| compound | case | theory | remark | result |
|---|---|---|---|---|
| Sn(NMe2)4 adsorbed on bare Ru(0001) | molecular adsorption, coverage 0.99 nm⁻² | rev-vdW-DF2 | the same calculation in r2SCAN+rVV10 missed its lab check; partly dissociated, with a bond stretched by over 18%; at best metastable, as a reacted form is lower in r2SCAN+rVV10 | adsorption energy (negative if bound) -3.92 eV |
| [CH3][N]1[SiH]2[N]([CH3])[C]12[CH3] adsorbed on Co(0001) | - | r²SCAN+rVV10//rev-vdW-DF2 | the same calculation in rev-vdW-DF2 missed its lab check; some starts fell apart, so it may be short-lived | adsorption energy (negative if bound) -3.70 eV; formation energy (against CH4(g), NH3(g), SiH4(g) and H2(g)) 2.51 eV |
| HfCl₄ on AlN(0001) with the top Al atoms 75% NH₂- and 25% NH₃-covered | molecular adsorption, coverage 1.00 nm⁻² | HSE06-D3//r²SCAN+rVV10 | not checked against measurements; the slab has an unscreened polarization field | adsorption energy (negative if bound) -1.94 eV |
| MgCp2 adsorbed on α-cristobalite SiO2(101) with 2.4 OSiMe3 and 2.4 OH per nm² | coverage 0.61 per nm², intact | rev-vdW-DF2//r²SCAN+rVV10 | not checked against measurements; one of several forms of this termination | adsorption energy (negative if bound) -0.41 eV |
| Al/Co-terminated CoAl(110) with adsorbed HCl | - | optB88-vdW//rev-vdW-DF2 | the same calculation in rev-vdW-DF2 missed its lab check | adsorption energy (negative if bound) -0.28 eV |
| XeF₂ adsorbed on silicon (100)-(2×1) terminated with one H per dimer atom | molecular adsorption, coverage 0.85 nm⁻² | HSE06-D3//r²SCAN+rVV10 | not checked against measurements; at best metastable, as a reacted form is lower in r2SCAN+rVV10 | adsorption energy (negative if bound) -0.30 eV |
| WCl5 adsorbed on Si-terminated tetragonal WSi2(112) precovered with 14.5 Si per nm² | 1.24 nm² cell | RPBE//rev-vdW-DF2 | the same calculation in rev-vdW-DF2 missed its lab check on clean surfaces; the search may have missed a lower arrangement of the layer | adsorption energy (negative if bound) -1.22 eV; change in adsorption energy from the clean surface (positive if weaker) 0.09 eV |
| SiCl4 adsorbed on bare zinc-blende ZnS(110) | molecular adsorption, coverage 0.82 nm⁻² | ωB97M-V//r²SCAN+rVV10 | the same calculation in r2SCAN+rVV10 missed its lab check; at best metastable, as a reacted form is lower in r2SCAN+rVV10 | adsorption energy (negative if bound) -0.63 eV |
| atomic O adsorbed on a free monolayer of WSe2 | coverage 0.66 per nm² | r²SCAN+rVV10 | not checked against measurements | adsorption energy (negative if bound) -3.16 eV; adsorption energy (against half a free O2 molecule) -0.33 eV |
| MoO2Cl2 adsorbed on hydroxylated monoclinic HfO2(-111), with 2.3 terminal OH, 2.3 bridging OH and 2.3 H2O per nm² | coverage 0.76 per nm², intact | RPA@PBEsol//r²SCAN+rVV10 | not checked against measurements; a bond of the surface opens | adsorption energy (negative if bound) -1.89 eV |
| AlMe3 adsorbed on a free monolayer of h-BN | coverage 0.74 per nm², intact | r²SCAN+rVV10 in VASP | not checked against measurements; counts from the monomer, though the vapour can be largely dimers | adsorption energy (negative if bound) -0.60 eV |
| SiMe3(OMe) adsorbed on TiN(111), with a full layer of O in the places of the next N, and H on one O in three | coverage 1.08 per nm², intact | vdW-DF2 | not checked against measurements; an idealized termination | adsorption energy (negative if bound) -0.80 eV |
| H₂O(ads) on the mixed Si–Ti termination of C54-TiSi₂(131) (unit cell edges a < b < c) | - | rev-vdW-DF2 | this method missed its lab check | adsorption energy (negative if bound) -1.12 eV |
| atomic H adsorbed on bare Rh(111) | coverage 1.01 per nm² | rev-vdW-DF2 | the same calculation in r2SCAN+rVV10 missed its lab check | adsorption energy (negative if bound) -2.95 eV; adsorption energy (against half a free H2 molecule) -0.52 eV |
| Ni/Si-terminated NiSi(111) with adsorbed CH₃C(CH₂)NH₂ | - | optB88-vdW//rev-vdW-DF2 | the same calculation in rev-vdW-DF2 missed its lab check | adsorption energy (negative if bound) -2.27 eV; formation energy (against CH4(g), NH3(g) and H2(g)) 0.94 eV |
| SiMe3(OMe) adsorbed on fluorinated α-Al2O3(0001), with 15.3 bridging F per nm² | molecular adsorption, coverage 0.73 nm⁻² | rev-vdW-DF2//r²SCAN+rVV10 | not checked against measurements | adsorption energy (negative if bound) -0.36 eV |